DFT results

## L12 Pd3Sn (Pm-3m)
DFT (LDA) results
bulk elastic modulus: 194 GPa

## Si1 W1 (P213)
MACE-MPA-0 (machine-learned potential) results
bulk elastic modulus: 239 GPa

## As3 Bi1 Ga3 In1 (R3m)
MACE-MPA-0 (machine-learned potential) results
bulk elastic modulus: 42 GPa

## Si1 Ta2 (I4/mmm)
PET-OMat-S (machine-learned potential) results
bulk elastic modulus: 191 GPa

## Bi1 Sb1 Sn2 Te5 (P1), P1 order with 67% unlike pairs
PET-OMat-S (machine-learned potential) results
bulk elastic modulus: 25 GPa

## B2 Ni3 Y1 (P6/mmm), on the lattice of YRh3B2
SevenNet-0 (machine-learned potential) results
bulk elastic modulus: 96 GPa

## Al1 O6 P1 Sc2 (R3)
SevenNet-l3i5 (machine-learned potential) results
bulk elastic modulus: 113 GPa

## Al1 Ga1 In2 S4 (P1)
PET-OMAD-S (machine-learned potential) results
bulk elastic modulus: 24 GPa

## Al3 Eu3 Ge2 Si1 Zn6 (C2)
PET-OMat-S (machine-learned potential) results
bulk elastic modulus: 62 GPa

## Ge1 Lu2 Se1 (R-3m), on the lattice of Lu2SiSe
DFT-PBEsol results
bulk elastic modulus: 79 GPa

## Fe3Pd4 (C2/m)
PET-OMat-S (machine-learned potential) results
bulk elastic modulus: 143 GPa

## Cd5 Mg2 S5 Se2 (R3m)
PET-OMAD-S (machine-learned potential) results
bulk elastic modulus: 72 GPa

## Al1 Mg1 Pd6 (P4/mmm)
DFT-PBEsol results
bulk elastic modulus: 168 GPa

## Br2 H4 K3 Rb3 (C2)
DFT-PBEsol results
bulk elastic modulus: 13 GPa

## B2 Ga1 La1 O6 (R-3)
SevenNet-0 (machine-learned potential) results
bulk elastic modulus: 137 GPa

## Au1 Cd4 (I4/m), on the lattice of AuAg4
DFT-PBEsol results
bulk elastic modulus: 178 GPa